First-principles data

Rh₆Cu₃SnSi₂ (rhodium copper tin silicide) (No. 71) by rVV10 => DOS near EF (about ±0.4 eV) 0.478 states/eV per atom